Calculated properties

Task: estimate the DFT-LDA result for hexagonal hafnium diboride (+3% uniaxial strain along [0001]).
Answer: DOS near E$_F$ (about ±0.2 eV) 0.098 states/eV per atom, strain energy per atom 11.14 meV atom⁻¹ and uniaxial normal stress (compression negative) 12.62 GPa